Computed values

According to r2SCAN+rVV10, a surface Ti atom (bonded to 7 Si, and to N of the adsorbate; 0.1 Å above the adsorbate-free surface's top heavy atom; one of 2 alike) beside intact adsorbed Zr(NMe2)4 on bare TiSi2 (001) substrate (C54 phase) (coverage 0.64 per nm²) (remark: the thin slab distorts; the surface is metastable, as it has a lower form; a bond of the surface opens) has a shortest Ti-Si bond distance of 2.60 angstrom, a longest Ti-Si bond distance of 2.83 angstrom and a Ti–N(ads) bond length of 2.18 angstrom.